vdW-DF2 gives Sn2Cu2AsP2Sb (space group No. 5) (remark: doubtful: it includes the strain energy of another functional's geometry) a formation energy referenced to the C2 phases of Cu2Sn2P3Sb and Cu2Sn2As3Sb of -1.448 meV/atom.
HSE predicts that a thin film exposing the (101) face of GaPtSi (~10 Å thick, indexed on the ordered crystal's axes, outermost Ga replaced by Sn) has a calculated energy band gap of 0.00 eV.
r²SCAN gives the (010) surface of Cr3Pd7 (space group C2/m) (7.7 Å film) (remark: not the ground state) a mean nearest-neighbour (NN) spacing of 2.592 angstrom, a film thickness measured between the outermost atomic centers of 6.035 angstrom and a shortest interatomic distance of 2.514 angstrom.
r2SCAN+rVV10 predicts that SrMg2CrN4 (space group Pmn21) has a hole effective mass (harmonic mean over directions) of 1.802 m₀.
PBEsol+DMFT predicts that Al4PtCo3 (space group No. 229) has a largest persistent d-electron local moment in the paramagnet of 0.358 Bohr magnetons, a highest instantaneous on-site magnetic moment of the d electrons of 1.359 Bohr magnetons and a ratio of the quasiparticle effective mass to the band mass of 1.688.
HSE gives Ga substituting for B in Ni3Zn2B (space group C2/m) (1 in 6) a N(E) within ~0.4 eV of EF of 0.291 states/eV per atom.
r²SCAN predicts that a neutral P-site vacancy (V_{P}) (next to 4 Hf and 5 Ti) in Ti3HfP2 (space group No. 107) (cell size N_atoms = 30) has an average nearest-neighbor outward relaxation at the defect site of 0.028 angstrom and a largest displacement magnitude among host-lattice atoms of 0.044 angstrom.
GGA-PBEsol predicts that TaHfSi (space group No. 129) has an atomic volume of 17.4 Å³ per atom.